PBEsol run on Na6Cl5I in Cmmm, (001)-plane biaxial strain: +1.5%, cell clamped out of plane finished: average electron effective mass = 0.37 m₀
LDA run on Sc2ZnSiO6 in I4/m, external pressure of 2 GPa finished: average electron effective mass = 1.31 m₀
WC run on Na2S in P63/mmc, external pressure of 8 GPa finished: average electron effective mass = 0.25 m₀
mBJ run on AlGaO3 in Cm finished: average electron effective mass = 0.39 m₀
PBEsol run on Ga3Sc2Y3N8 in Cm, keeping the Y3Sc2In3N8 lattice finished: average electron effective mass = 0.54 m₀
PBE run on Hf2ZrSiO8 in R3m finished: average electron effective mass = 1.32 m₀
PBE+D3(BJ) run on thortveitite-type Mg2P2O7, (001)-plane biaxial strain: +0.8% finished: average electron effective mass = 0.45 m₀
PBEsol run on InTaN2O in C2/m, at 6 GPa (remark: doubtful) finished: average electron effective mass = 0.37 m₀
PBE run on TiHfSr2O6 in I4/m, (001)-plane biaxial strain: +2.4% finished: average electron effective mass = 0.76 m₀
PBEsol+D3(BJ) run on Al5InN6 in Cm, uniaxial strain ∥ [100]: -1.5%, transverse dimensions constant finished: average electron effective mass = 0.32 m₀
PBEsol run on BiLuAl2O6 in I-42m, at 4 GPa finished: average electron effective mass = 0.29 m₀
PBE run on ScBN2 in P3m1 (remark: doubtful) finished: average electron effective mass = 0.94 m₀
AM05 run on PbAl2TiO6 in I-42m, at 20 GPa (remark: doubtful) finished: average electron effective mass = 1.32 m₀
TASK run on Zn2SeTe in P3m1 finished: average electron effective mass = 0.18 m₀
PBE run on orthorhombic ZnGeN2 in Pna21, applied [001]–[010] shear of +4.5% finished: average electron effective mass = 0.19 m₀
PBEsol run on AlIn2Sc3N6 in P3m1, (0001)-plane biaxial strain: +0.75% finished: average electron effective mass = 0.38 m₀